Simulation summary

Al<sub>2</sub>GaInO<sub>6</sub> [R3], neutral In vacancy defect (v<sub>In</sub>), simulation box of 40 atoms | GGA-PBE | mean outward displacement of first-shell atoms from the defect site: 0.091 Å | maximum host-atom displacement: 0.249 Å
TiSi<sub>5</sub>C<sub>6</sub> [P3m1], neutral Si-on-C antisite defect (Si<sub>C</sub>) (site 4 of 6), simulation box of 48 atoms | GGA-PBEsol | mean outward displacement of first-shell atoms from the defect site: 0.239 Å | maximum host-atom displacement: 0.290 Å
cobalt aluminum oxide (CoAl<sub>2</sub>O<sub>4</sub>) [Fd-3m], neutral Co-on-Al antisite defect (Co<sub>Al</sub>), simulation box of 28 atoms | GGA-PBEsol | mean outward displacement of first-shell atoms from the defect site: 0.016 Å | maximum host-atom displacement: 0.018 Å
ordered Ta<sub>0.5</sub>Nb<sub>0.5</sub>P [Cm], neutral Ta vacancy defect (v<sub>Ta</sub>) (site 3 of 3), simulation box of 36 atoms | r²SCAN | mean outward displacement of first-shell atoms from the defect site: -0.025 Å | maximum host-atom displacement: 0.077 Å